Calculated properties

tetragonal CaAl2Cu4 (space group I4/mmm) was studied in PET-OMAD-S (machine-learned potential), where its isotropic shear modulus μ (Hill approximation) equals 45.01 GPa, its modulus of elasticity (Hill average) equals 116.6 GPa, its c11 equals 169.8 GPa, its c12 equals 76.09 GPa, its c13 equals 41.41 GPa and its c33 equals 197.5 GPa.

Within PET-OMAD-S (machine-learned potential), trigonal Li2ScO2F (space group P-3m1) is found to have an isotropic shear modulus μ (Hill approximation) of 57.09 GPa, a modulus of elasticity (Hill average) of 142.8 GPa, a c11 of 246.6 GPa, a c12 of 72.60 GPa, a c13 of 29.41 GPa and a c33 of 145.9 GPa.

rhombohedral CsAgBr2 (space group R-3m) was studied in DFT-LDA, where its isotropic shear modulus μ (Hill approximation) equals 9.18 GPa, its modulus of elasticity (Hill average) equals 25.55 GPa, its c11 equals 45.68 GPa, its c12 equals 36.08 GPa and its c13 equals 33.87 GPa.

Within DFT (PBEsol), TiNbRu2 (space group Cmcm) is found to have an isotropic shear modulus μ (Hill approximation) of 67.01 GPa, a modulus of elasticity (Hill average) of 184.2 GPa, a νH of 0.374, an aggregate compressional wave velocity VP of 5.894 km s⁻¹, a transverse acoustic velocity vT in polycrystalline form of 2.641 km s⁻¹ and a Debye temperature from elastic constants of 361.1 K.

orthorhombic In2GaBSb4 (space group Pmm2) was studied in PET-OMAD-S (machine-learned potential), where its isotropic shear modulus μ (Hill approximation) equals 23.79 GPa, its modulus of elasticity (Hill average) equals 61.86 GPa, its νH equals 0.300, its empirical-model Hv equals 3.592 GPa, its aggregate compressional wave velocity VP equals 3.771 km s⁻¹ and its transverse acoustic velocity vT in polycrystalline form equals 2.014 km s⁻¹.

Pt5SiP (space group P4/mmm) was studied in PET-OMat-S (machine-learned potential), where its isotropic shear modulus μ (Hill approximation) equals 42.87 GPa, its modulus of elasticity (Hill average) equals 120.6 GPa, its c11 equals 267.9 GPa, its c12 equals 245.0 GPa, its c13 equals 154.7 GPa and its c33 equals 299.8 GPa.

orthorhombic Cs2KRbSeS (space group I212121) was studied in PET-MAD-S 1.6+D3(BJ) (machine-learned potential), where its isotropic shear modulus μ (Hill approximation) equals 5.12 GPa, its modulus of elasticity (Hill average) equals 13.91 GPa, its largest normal-mode wavenumber at the simulation cell's Brillouin-zone center equals 162.0 cm^-1, its mixing energy relative to Cs2KRbS2 and Cs2KRbSe2 in the P-4m2 structure equals 2.613 meV/atom, its νH equals 0.357 and its aggregate compressional wave velocity VP equals 2.657 km s⁻¹.

monoclinic Te3SeO12 (space group P2) was studied in MACE-MPA-0 (machine-learned potential), where its isotropic shear modulus μ (Hill approximation) equals 37.62 GPa, its modulus of elasticity (Hill average) equals 96.58 GPa, its largest normal-mode wavenumber at the simulation cell's Brillouin-zone center equals 694.1 cm^-1, its mixing energy relative to TeO3 and SeO3 in the Pnna structure equals 4.515 meV/atom, its νH equals 0.284 and its aggregate compressional wave velocity VP equals 4.901 km s⁻¹.

Within PET-MAD-S 1.6+D3(BJ) (machine-learned potential), CdHgZn2S4 (space group R3m) is found to have an isotropic shear modulus μ (Hill approximation) of 20.05 GPa, a modulus of elasticity (Hill average) of 54.67 GPa, a c11 of 94.70 GPa, a c12 of 50.32 GPa, a c13 of 46.88 GPa and a c33 of 124.8 GPa.

Within PET-MAD-S 1.6 (machine-learned potential), tetragonal MgAg2GeSe4 (space group I-4) is found to have an isotropic shear modulus μ (Hill approximation) of 13.13 GPa, a modulus of elasticity (Hill average) of 36.06 GPa, a c11 of 59.25 GPa, a c12 of 42.89 GPa, a c13 of 41.37 GPa and a c33 of 55.17 GPa.

AgBO2 (space group I-42d) was studied in DFT (PBEsol), where its isotropic shear modulus μ (Hill approximation) equals 84.33 GPa, its modulus of elasticity (Hill average) equals 223.1 GPa, its c11 equals 342.1 GPa, its c12 equals 137.8 GPa and its c13 equals 165.3 GPa.

Within PET-OMat-S+D3(BJ) (machine-learned potential), rhombohedral Sc2S2Se (space group R-3m) is found to have an isotropic shear modulus μ (Hill approximation) of 24.31 GPa, a modulus of elasticity (Hill average) of 61.19 GPa, a c11 of 115.5 GPa, a c12 of 33.99 GPa, a c13 of 15.33 GPa and a c33 of 53.48 GPa.